Calculated properties

Si(110), with one F on each top Si atom, etch step (*Si)SiF3 → *SiF + SiF2(g) (SiF2 leaving; once the site has reacted with 2 F2), 1.25 nm² cell by r²SCAN+rVV10 → Si-F distance at the transition state (a bond that the reaction forms) 1.99 Å, scissile Si–F bond length in the transition structure 2.23 Å, TS bond distance of the Si–Si bond cleaved in the reaction 2.36 Å
amorphous SiO$_{2}$ surface with an OH density of 4.1 nm⁻², etch step (*O)3Si(OH) + HF(g) + HF(g) → (*O)2SiF(OH) + *OH + HF(g) (HF breaking the Si-O back bond, with a second HF as the proton's relay), at a site where one Si atom starts bonded to O at 1.59, O at 1.61, O at 1.64, O at 1.65 Å, 1.45 nm² cell by r²SCAN+rVV10 (remark: one patch of a glass that a learned potential made; one site of one small amorphous model; the saddle covers only part of the step; the surface is metastable, as it has a lower form) → Si-F separation at the saddle point (bond formed in the reaction) 2.03 Å, F-H separation at the saddle point (bond formed in the reaction) 1.14 Å, O-H separation at the saddle point (bond formed in the reaction) 1.17 Å, F-H distance at the transition state, a bond that the reaction breaks, shorter of two 1.14 Å, F-H interatomic distance at the saddle point, longer of two bonds the reaction breaks 1.18 Å, r(Si-O) at the TS, bond broken 1.72 Å